{"compound": "C18H10F2N2S4", "space_group": "No. 2", "method": "SevenNet-l3i5 (machine-learned potential)", "remark": "doubtful: it includes the strain energy of another functional's geometry", "heat of formation [eV atom⁻¹]": -0.1}
{"compound": "ordered Mg0.5Cd0.5S", "space_group": "No. 156", "method": "HSE06", "calculated direct gap E_g,dir [eV]": 3.017, "hole effective mass (harmonic mean over directions) [m0]": 0.576}
{"compound": "α-MoB2", "space_group": "P6/mmm", "system": "+0.5% uniaxial strain along [1-100]", "experimental value": "unstrained MoB2 (hexagonal, P6/mmm): band gap = 0 eV (metallic, no gap)", "method": "v2-sregTM", "calculated band gap [eV]": 0.0}
{"compound": "TaCu2", "space_group": "Immm", "method": "PBEsol", "DOS within ~0.2 eV of E_F [states/eV per atom]": 0.389, "mean Fermi speed [10⁵ m/s]": 4.678}
{"compound": "BeO", "space_group": "No. 136", "system": "-3% uniaxial deformation along [100]", "method": "r²SCAN", "remark": "doubtful: two programs disagree under PBEsol", "hole effective mass (harmonic mean over directions) [m0]": 1.814}
{"compound": "β-ZnB4O7", "method": "r²SCAN", "volume [Å^3/atom]": 8}
{"compound": "Fe3In", "space_group": "P63/mmc", "method": "SevenNet-0 (machine-learned potential)", "lowest ω_opt(Γ) (< 0 if imaginary) [cm⁻¹]": 70.27}
{"compound": "ScSiSe3", "space_group": "No. 148", "system": "biaxial ε_∥ = +1.5%, (0001) plane", "method": "HSE06+D3", "calculated band gap [eV]": 2.1}
{"compound": "Ni2Ga2Se5", "space_group": "P-3m1", "method": "LDA", "c33 [GPa]": 60.29, "c44 [GPa]": 13.36, "polycrystalline Poisson's ratio ν (Hill average)": 0.286}
{"compound": "Mg2Cd5Te7", "space_group": "No. 160", "system": "biaxial ε_∥ = +1.5%, (0001) plane", "method": "r²SCAN", "volume [Å^3/atom]": 35}
{"compound": "Sr2ZrPtO6", "space_group": "I4/m", "method": "WC", "remark": "doubtful", "electron band mass [m0]": 0.43}
{"compound": "epsilon-Ti2N", "space_group": "No. 136", "method": "AM05", "DOS within ~0.2 eV of E_F [states/eV per atom]": 0.477}